First-principles data

| Formula | Space group | System | Method | Remark | net spin moment [μB per atom] |
|---|---|---|---|---|---|
| Co3Cu | R-3m | (11-20) surface, 3.7 Å film | HISS | doubtful: the cells may be in different spin or electronic states, so their differences needn't come from the stated change | 1.5 |
| FePt5 | P-62m, hexagonal | - | DFT (r2SCAN) | - | 0.9 |
| Sc2MnRh3 | Cmmm | (100) surface, 4.4 Å film | DFT (PBEsol) | - | 0.7 |
| CsRbMgCrH6 | P3m1 | - | DFT (r2SCAN) | - | 0.2 |
| Mn3Nb2Ti | P4/mmm, tetragonal | (110) slab, 4.2 Å thick film | mBEEF | doubtful | 0.8 |
| MgNi2Pd2Pt4 | Imm2, orthorhombic | - | vdW-DF2 | - | 0.2 |
| BiO2Tb2 | I4/mmm, tetragonal | - | DFT (PBEsol) | - | 2.4 |
| Np2Se5 | P42/nmc, tetragonal | - | DFT (r2SCAN) | doubtful: the k-mesh, or the interpolation on it, may be too coarse | 0.9 |
| FeO4S | Pmn21, orthorhombic | - | DFT (PBEsol) | not the ground state | 0.7 |
| NaCuF3 | Pnma | (001) surface, 10.7 Å film | DFT (PBEsol) | doubtful: two programs disagree under PBEsol | 0.1 |
| CuSb2Sm | P4/nmm, tetragonal | - | DFT (PBEsol) | - | 1.4 |
| C5Ca4FeNi2 | C2/m, monoclinic | - | MGGAC | not the ground state | 0.2 |
| FMnSe | P3m1, trigonal | - | DFT (LDA) | - | 1.3 |
| As2EuRu2 | - | (101)-oriented film, slab thickness of about 8 Å | PBEsol+U | - | 1.4 |
| Ag3MnF7 | - | (010) film, about 11 Å thick (on the ordered crystal's own axes) | DFT (r2SCAN) | - | 0.3 |
| Ir2V | I41/amd, tetragonal | (001) slab, 11.5 Å thick film | DFT (LDA) | - | 0.0 |